Calculated properties

compound & symmetry & case & method & remark & result \\
\hline
HfTi2SiC4 & P3m1 & (0001) in-plane biaxial strain of -0.8% & PET-OMat-S+D3(BJ) (machine-learned potential) & - & energy relative to the unstrained structure 0.891 meV/atom; ⟨σ∥⟩ (tension positive) -1.449 GPa \\
CsCl-type cobalt monosilicide & Pm-3m & uniaxial [001] strain of +1%, laterally clamped & PET-OMat-S (machine-learned potential) & - & energy relative to the unstrained structure 0.713 meV/atom; stress along the uniaxial loading direction (positive for tension) 2.069 GPa \\
rock salt cesium fluoride & - & +2.25% (001) biaxial strain, out-of-plane dimension fixed & PET-MAD-S 1.6 (machine-learned potential) & - & energy relative to the unstrained structure 4.777 meV/atom; ⟨σ∥⟩ (tension positive) 1.159 GPa \\
Ga5P2As2Sb & R3m & +1% (10-10) biaxial strain, out-of-plane dimension fixed & PET-OMAD-S (machine-learned potential) & - & energy relative to the unstrained structure 2.177 meV/atom; ⟨σ∥⟩ (tension positive) 1.511 GPa \\
Cd3ZnTe4 & Amm2 & -3% uniaxial strain along [100] & r2SCAN+rVV10+SOC & - & energy relative to the unstrained structure 4.201 meV/atom; stress along the uniaxial loading direction (positive for tension) -1.374 GPa \\
2H-YCuO2 & P63/mmc & -0.5% biaxial strain in the (0001) plane & BLYP & - & energy relative to the unstrained structure 0.624 meV/atom; ⟨σ∥⟩ (tension positive) -0.917 GPa \\
Al2PSb & P3m1 & uniaxial [11-20] strain of +1.5% & r²SCAN & - & energy relative to the unstrained structure 1.784 meV/atom; stress along the uniaxial loading direction (positive for tension) 1.533 GPa \\
wurtzite ZnTe & P63mc & -2.4% biaxial strain in the (10-10) plane & rev-vdW-DF2 & - & energy relative to the unstrained structure 9.088 meV/atom; ⟨σ∥⟩ (tension positive) -2.171 GPa \\
Ca2Si & Fm-3m & +3% uniaxial strain along [001] & r²SCAN & - & energy relative to the unstrained structure 7.029 meV/atom; stress along the uniaxial loading direction (positive for tension) 2.481 GPa \\
MnPd2In & Fm-3m & +1.5% (001) biaxial strain, out-of-plane dimension fixed & MACE-MPA-0 (machine-learned potential) & - & energy relative to the unstrained structure 5.252 meV/atom; ⟨σ∥⟩ (tension positive) 3.279 GPa \\
InAuNiSn & P3m1 & +1.5% (11-20) biaxial strain, out-of-plane dimension fixed & HSEsol+SOC & doubtful & energy relative to the unstrained structure 6.585 meV/atom \\
Zn6TiO8 & Fm-3m & uniaxial [111] strain of +0.75% & WC & - & energy relative to the unstrained structure 0.286 meV/atom; stress along the uniaxial loading direction (positive for tension) 1.202 GPa \\
1T-hafnium diselenide & P-3m1 & uniaxial [11-20] strain of -0.5% & r2SCAN+D3(BJ) & - & energy relative to the unstrained structure 0.260 meV/atom; stress along the uniaxial loading direction (positive for tension) -0.613 GPa \\
Ga2Al3P4As & Imm2 & +2.4% biaxial strain in the (010) plane & SevenNet-0 (machine-learned potential) & - & energy relative to the unstrained structure 10.14 meV/atom; ⟨σ∥⟩ (tension positive) 3.182 GPa \\
CdZn2Te3 & Cc & +1.5% biaxial strain in the (001) plane & SevenNet-l3i5+D3(BJ) (machine-learned potential) & - & energy relative to the unstrained structure 3.561 meV/atom; ⟨σ∥⟩ (tension positive) 1.238 GPa \\
In3GaP2Sb2 & R3m & (0001) in-plane biaxial strain of +3.6% & HSE06 & - & energy relative to the unstrained structure 26.20 meV/atom; ⟨σ∥⟩ (tension positive) 3.832 GPa \\
WMo3S8 & P-6m2 & +2.25% shear strain between [1-100] and [0001] & rVV10 & - & energy relative to the unstrained structure 0.402 meV/atom; shear stress τ 0.302 GPa \\
Sc4Au3In & R-3m & +2% (10-10) biaxial strain, out-of-plane dimension fixed & PET-OMat-S (machine-learned potential) & - & energy relative to the unstrained structure 9.713 meV/atom; ⟨σ∥⟩ (tension positive) 3.612 GPa \\
cubic CdO2 & Pa-3 & -3.6% biaxial strain in the (110) plane & PBEsol & - & energy relative to the unstrained structure 15.93 meV/atom; ⟨σ∥⟩ (tension positive) -5.697 GPa \\
IGZO (InGaZnO4) & R3m & (0001) in-plane biaxial strain of -3% & PBEsol & - & energy relative to the unstrained structure 21.22 meV/atom; ⟨σ∥⟩ (tension positive) -9.706 GPa \\
B3N2P & I-4m2 & -0.8% uniaxial strain along [110] & GAM & - & energy relative to the unstrained structure 0.844 meV/atom; stress along the uniaxial loading direction (positive for tension) -3.974 GPa \\
RuGa2 & Fddd & (100) in-plane biaxial strain of +2% & PBEsol & - & energy relative to the unstrained structure 12.18 meV/atom; ⟨σ∥⟩ (tension positive) 6.752 GPa \\
beta-silicon nitride & - & (0001) in-plane biaxial strain of +1.5% & r²SCAN & - & energy relative to the unstrained structure 8.484 meV/atom; ⟨σ∥⟩ (tension positive) 8.562 GPa \\
Al2PAs & P3m1 & -1.5% uniaxial strain along [0001] & PBEsol & - & energy relative to the unstrained structure 2.194 meV/atom; stress along the uniaxial loading direction (positive for tension) -2.159 GPa \\